{"formula": "iridium(IV) oxide (IrO2)", "sg": "P42/mnm", "case": "Mn solute, chemical-potential range limited by precipitation of the pure elements or by vacancies forming spontaneously, without other compounds as competing phases", "xc": "RPBE on r²SCAN geometries", "remark": "the same calculation in r2SCAN missed its lab check; this route is in doubt", "equilibrium E_a for Ir-vacancy-assisted diffusion from the ground-state site, Ir-rich [eV]": 5.94, "activation energy for Ir-vacancy-mediated diffusion at equilibrium under O-rich conditions, referenced to the most stable site [eV]": 4.12}